r2SCAN with semicore states predicts that a Zn atom (bonded to 4 O at 1.91 to 2.03 Å) in amorphous InGaZnO4 (cooled at 270 K/ps) (defect-free, quenched sample 2) (remark: such values missed their lab check; a learned potential made the glass) has a quadrupole coupling C_Q of ⁶⁷Zn of 16.8 MHz.
r2SCAN+rVV10 gives a slab model of the tetragonal HfO2 (101) surface (P42/nmc, free-standing, 5 cation layers) (HF adsorbed on both surfaces at 1 per 45 Å² each, indexed to lattice parameters 3.6, 3.6 and 5.2 Å) (remark: the same calculation in HSE06 missed its lab check; sensitive to the arrangement of H; the k-mesh can miss a band edge) an ionisation energy (from the bulk band edge, mean of both faces) of 7.87 eV.
r2SCAN+rVV10 gives a full inhibitor layer of 2,2,6,6-tetramethyl-3,5-heptanedione (enol) (bound by Hthd + OH* → C11H19O2* + H2O) on amorphous SiO2 surface with an OH density of 4.1 nm⁻² (supercell area 1.45 nm², surface density 1.4 molecules per nm²) (remark: this method missed its lab check on layers' densities and losses; one patch of a glass that a learned potential made; the full layer is unfavourable at 200 °C and 100 Pa; the slab has a lower form) a mean reaction energy per molecule of -0.03 eV and a reaction energy of putting back the most weakly held molecule of 0.17 eV.
optB88-vdW//rev-vdW-DF2 gives the reaction Al(acac)I* → AlI* + acac* on Al-terminated θ-CuAl2(001) (acac: acetylacetonate) (remark: this method puts whole depositions too far uphill; the surface itself rearranges) a reaction energy (each species adsorbed separately) of 0.51 eV.
rev-vdW-DF2//r2SCAN+rVV10 gives bis(ethylcyclopentadienyl)ruthenium adsorbed on a full inhibitor layer of CF3COOH (bound by CF3COOH → C2O2F3* + ½ H2; 5.6 per nm²) on TiN(100) (clean surface) (supercell area of 1.78 nm²) (remark: not checked against measurements) a molecular adsorption energy (negative if bound) of -0.69 eV.
r2SCAN+rVV10 gives wurtzite Al0.75Sc0.25N with Y on 8.33% of the cation sites (stress-free, one quasi-random Al32Sc12Y4N48 cell, single domain) (remark: this method missed its lab check) a piezoelectric constant d33 of 18.8 pm/V, a piezoelectric constant d31 of -7.1 pm/V, a piezoelectric constant d15 of -3.2 pm/V and a piezoelectric constant d33,f of a clamped film (along c) of 10.62 pm/V.
rev-vdW-DF2 on r2SCAN+rVV10 geometries predicts that one Li atom on free-standing pristine hexagonal bilayer SiO2 (remark: the same calculation in r2SCAN+rVV10 missed its lab check) has a binding energy (at its deepest site, against the free atom, positive if bound) of 0.51 eV and an energy relative to the free atom (at the transition state for passing through) of 0.13 eV.
harmonic transition-state theory on optB88-vdW//rev-vdW-DF2 predicts that the reaction Ru(EtCp)(dmpd)* + O* → Ru(cyclo[C(CH2CH3)CCHCHCH])(dmpd)* + OH* on Ru(10-15) (dmpd: 2,4-dimethylpentadienyl) (remark: the same calculation in rev-vdW-DF2 missed its lab check on barriers; the barrier may be far too high, as the path may not begin at the reactant's lowest pose) has a log10 of the forward rate constant in s⁻¹ (200 °C, per site at unit coverages) of -3.8, a log10 of the forward rate constant in s⁻¹ (300 °C, per site at unit coverages) of -0.9, a log10 of the forward rate constant in s⁻¹ (400 °C, per site at unit coverages) of 1.1 and a log10 of the backward rate constant in s⁻¹ (300 °C, per site at unit coverages) of -9.7.
r2SCAN molecular dynamics predicts that one impact of a neutral 50 eV Ar atom on clean (100) surface of silicon with buckled dimers in a p(2×2) arrangement (incident at 75° from the normal, on a line that passes 1.56 Å from Si at the top and 1.55 Å from Si 0.7 Å below the top, slab at 0 K) (remark: one trajectory, not a mean) has a kinetic energy of the atoms that stay (at the run's end, after 198 fs) of 2.89 eV, a gain in potential energy (at the run's end, after 198 fs) of 2.78 eV and an energy carried off by the damping that stands for the surrounding solid (at the run's end, after 198 fs) of 0.74 eV.
r2SCAN+rVV10 gives the etch step (*N)2(*NH)SiF + CH2F2(g) → (*N)2SiF2 + *NH(CH2F) (CH2F2 breaking the Si-N back bond (to *NH)) on beta-Si3N4 (0001) surface bearing 6.0 NH2 and 6.0 NH per nm² (cell area 1.50 nm²) a zero-point correction to the activation barrier (from the adsorbed state) of -0.03 eV, a zero-point correction to the transition-state energy (relative to the separated reactants) of 0.00 eV and a zero-point correction to the adsorption energy before reaction of 0.03 eV.
HSE06 on r2SCAN geometries gives an O atom (bonded to 4 In at 2.08 to 2.24 Å) in amorphous In-Ga-Zn oxide (In:Ga:Zn = 4:2:3) (defect-free, quenched sample 5) (remark: such values missed their lab check; a learned potential made the glass) a quadrupole coupling C_Q of ¹⁷O of 2.15 MHz.
rev-vdW-DF2 gives Si at the coincidence interface of Rh(111) with two sheets of graphene (one solute atom per 0.81 nm², matched at 13:16 surface cells, rotated by 13.9°, graphene strained by -1.6% and -1.6%) (remark: the same calculation in r2SCAN missed its lab check; an idealized interface, with no sites tried inside the graphene) a Rice-Wang change in the work of separation per solute atom (negative if embrittling) (solute on the graphene fracture surface) of 5.74 eV.